First-principles data

[LAK on r²SCAN geometries] InGaZnO4 in a low-density amorphous state at 4.75 g/cm³, O atom (bonded to 1 In and 2 Ga; 3.98 Å from the defect) at an O vacancy holding two H (charge +2; as one H on metal and a hydroxyl; the missing O was bonded to 2 In and 1 Ga; nearest metals Ga at 1.7 Å, In at 2.0 Å, In at 2.4 Å, Ga at 3.3 Å and Zn at 3.8 Å) (remark: such values missed their lab check; a learned potential made the glass): electric quadrupole coupling constant C_Q of the O-17 nucleus = 4.70 MHz